First-principles data

1. gaseous WCpH⁻, doublet, anion of: (cyclopentadienyl)hydridotungsten: PBE0-D3(BJ)//ωB97X-D3(BJ) change in electronic energy from doublet to quartet 0.17 eV
2. Σ17 (530)/[001] symmetrical tilt grain boundary in fcc aluminum: r2SCAN meta-GGA (remark: this method missed its lab check) excess energy of the grain boundary per unit area 0.62 J/m2, interfacial excess volume per unit area 0.47 angstrom
3. isolated Sc⁰–Sc⁰ atom pair, lowest state found, E(AB) − E(A) − E(B): scalar-relativistic Hartree-Fock (remark: not checked against measurements) interaction potential at an internuclear distance of 1.8 Å 5.702 eV, interaction potential at an internuclear distance of 2 Å 3.597 eV, interaction potential at an internuclear distance of 2.2 Å 2.183 eV
4. CNH* → NH* + C* on Co(0001): rev-vdW-DF2 (remark: this method missed its lab check) Ea from the adsorbed reactant 1.19 eV
5. strontium- and titanium-codoped wurtzite AlN, with 25% and 25% of cation sites occupied, respectively, relaxed lattice parameters and positions (zero stress), one Al24Sr12Ti12N48 SQS, no configurational averaging: r2SCAN+rVV10 (remark: not checked against measurements) unit-cell dimension a 3.373 angstrom, unit-cell dimension along the c axis 5.233 angstrom
6. a shorted capacitor of polar (Pca21) HfO2 (001) between Ir(111) electrodes, 8 cation planes thick, fcc Ir strained to fit the film, abrupt single-domain model, polarization counted from cubic fluorite: r2SCAN+rVV10 (remark: not checked against measurements; the electrode is strained by up to 6.4%) out-of-plane polarization at the film center normalized to the bulk value 104 %
7. gaseous AsH2Cl, name: chloroarsine: ωB97M-V//ωB97X-D3(BJ) As 4p character of the added electron's orbital in the geometry-optimised anion 70 %, Cl 3p character of the added electron's orbital in the geometry-optimised anion 26 %, RMS orbital radius of the additional electron in the relaxed negative ion 2.1 angstrom
8. α-cristobalite SiO2(101) with 4.9 F per nm², ligand transfer F* + Hhfac → hfac* + HF, which hands hfac to a top Si atom (originally bonded to 3 O and 1 F), 1.63 nm² cell: transition-state theory on ωB97M-V//r2SCAN+rVV10 (remark: r2SCAN+rVV10 missed its lab check on barriers; the products lie above the transition state) log10 of the reaction rate per free site (s⁻¹) from the gas at 1 Torr and 150 °C -10.3, log10 of the reaction rate per free site (s⁻¹) from the gas at 1 Torr and 250 °C -8.6, log10 of the reaction rate per free site (s⁻¹) from the gas at 1 Torr and 350 °C -7.4, log10 of the surface reaction rate constant in s⁻¹ at 150 °C, from the adsorbed state -3.1, log10 of the surface reaction rate constant in s⁻¹ at 250 °C, from the adsorbed state -0.3, log10 of the surface reaction rate constant in s⁻¹ at 350 °C, from the adsorbed state 1.5
9. single Au atom adsorbed on a free-standing 1H-MoS2 monolayer containing one substitutional Nb at one Mo site, in its adsorbed configuration: r2SCAN+rVV10 Bader charge of Au 0.21 e, m_Hirshfeld(Au) 0.00 μB, spin moment of the whole cell (N↑ − N↓) 0 μB, shortest gold–sulfur distance 2.23 angstrom
10. alpha-alumina (space group R-3c), Ge substituting for Al, q = -3, with off-site relaxation of the germanium atom: DFT (PBEsol) Ge–O distance for the 3 nearest O atoms among the neighbors of Ge and of its initial site 2.07 angstrom, spring constant for stretching between germanium and each of the 3 closest oxygen atoms adjacent to it or to its initial position 6.5 eV/Å², interatomic distance between Ge and the 4th through 6th closest of the oxygen atoms adjacent to it or to its unrelaxed position 2.73 angstrom, longitudinal spring constant between germanium and its 4th through 6th nearest oxygen atoms among the neighbors of its relaxed and initial positions 1.8 eV/Å²
11. nickel monoaluminide (space group Pm-3m), surface step with line direction [1-11] on the (110) plane, stepped (4 3 -1) face without reconstruction, monolayer steps, 8.2 Å terrace width, mean of the 10-coordinate Al atoms counting bonds up to 2.98 Å: DFT (PBEsol) displacement Δz from the ideal bulk site along the outward normal of the vicinal surface 0.09 angstrom, average bond length change relative to bulk 0.6 %
12. Si(100)-(2×1):Cl with Cl–Si–Si–Cl dimers, C atom (in CH3; bonded to 3 H, and to Si of the surface) of reacted AlMe3 (split into C2H6AlCl (with Cl from the slab, with no bond to the surface) and CH3 (on Si)), coverage = 0.85/nm2: HSE06 ΔSCF on r2SCAN+rVV10 geometries (remark: its lab check passed, but had no case like this; other products may be lower) C 1s binding energy (referenced to the vacuum level of the adsorbate-free surface, calibrated to one measured line) 289.46 eV